When SnBi2Te4 (space group Cccm) is calculated with PET-OMAD-S (machine-learned potential), the energy relative to the I-4m2 ordering is -4.510 meV atom⁻¹.
When Cd2HgTe3 (space group C222, #21) is calculated with Stillinger-Weber (force field), the energy relative to the I-4m2 ordering is 0.001 meV atom⁻¹.
We ran SevenNet-l3i5 (machine-learned potential) on TiMoN (space group Imma) and found that its energy relative to the I-4m2 ordering is -12.61 meV atom⁻¹.
We ran PBE on YSc2InN4 (space group I4/mmm, #139) (remark: doubtful: it includes the strain energy of another functional's geometry) and found that its energy relative to the I-4m2 ordering is 20.39 meV atom⁻¹.
We ran MACE-MPA-0 (machine-learned potential) on HfZrTi2N4 (space group Fmmm, #69) and found that its energy relative to the I-4m2 ordering is 6.090 meV atom⁻¹.
We ran AM05 on MgZn2O3 (space group C222, #21) and found that its energy relative to the I-4m2 ordering is -2.095 meV atom⁻¹.
We ran Stillinger-Weber (force field) on Hg3SeTe2 (space group C222, #21) and found that its energy relative to the I-4m2 ordering is -1.116 meV atom⁻¹.
When In3PAs2 (space group C222) is calculated with rev-vdW-DF2, the energy relative to the I-4m2 ordering is -0.583 meV atom⁻¹.